Calculated properties

r²SCAN gives near-interfacial O_i defect in an a-Al<sub>2</sub>O<sub>3</sub>/a-InGaZnO<sub>4</sub> stack (0.5 Å into the amorphous InGaZnO4 from interface 1, bonded to 1 O at charge +2, bonded to 2 Ga + 1 Zn at charge -2) (remark: one site in one model; a metastable level in HSE06; the glass itself may hold the carrier; includes a wider rearrangement of the stack; the defect moves or rebonds away from this site; not converged with the cell's size; the same calculation in HSE06 missed its lab check) a (+1/-2) charge transition level above the VBM of amorphous InGaZnO<sub>4</sub> of 0.49 eV and a (-1/-2) charge transition level above the VBM of amorphous InGaZnO<sub>4</sub> of 0.21 eV.